DFT results

Formula & Space group & Case & Method & Remark & Result \\
\hline
Mg3CdHg2Zn2Te8 & C2 & - & GLLB-SC & - & harmonic mean of the directional hole effective masses 0.276 mₑ \\
silver(II,III) oxide (010) surface & P21/c & t_film = 4.6 Å & DFT (LDA) & - & electronic DOS in a window of about ±0.2 eV centered on the Fermi energy 0.924 states/eV per atom \\
CrB-type ZrNi (001) surface & - & t_film = 10.1 Å & DFT (PBEsol) & - & electronic DOS in a window of about ±0.2 eV centered on the Fermi energy 0.841 states/eV per atom \\
LaYTaNbO8 & C2 & - & MACE-MPA-0 (machine-learned potential) & - & modulus of rigidity (Hill average) 56.40 GPa; modulus of elasticity (Hill average) 147.9 GPa; highest zone-center phonon frequency of the computed cell 770.9 cm^-1; mixing enthalpy with respect to C2 LaYNb2O8 and C2 LaYTa2O8 1.449 meV atom⁻¹; Poisson's ratio from the Hill-averaged bulk and shear moduli 0.311; speed of sound (longitudinal, polycrystalline) 5.634 km/s \\
GaAlB3N5 & R3m & Sn(Al) defect, 1/4 substitution & DFT (PBEsol) & doubtful: the moment doesn't fit the electron count, so bands are partly filled on this k-mesh & computed largest energy gap near the Fermi level 1.736 eV; computed E_gap (HOMO-LUMO) 0.000 eV \\
lithium arsenide (111) surface & Pm-3m & t_film = 6.8 Å & DFT (LDA) & - & electronic DOS in a window of about ±0.2 eV centered on the Fermi energy 0.388 states/eV per atom \\
WCrSe4 & P-6m2 & P(Se) defect (next to 3 W), 1/16 substitution & rev-vdW-DF2 & - & unit-cell parameter a 3.260 angstrom; lattice constant c 12.64 angstrom; doped-site bond distance d_avg, averaged over the 3 nearest neighbours 2.413 angstrom; volume change per atom -1.704 % \\
A15 trichromium silicide & - & neutral v(Si) defect, Si-rich environment, 32 atoms per supercell & MACE-MPA-0 (machine-learned potential) & - & energy of formation 4.05 eV \\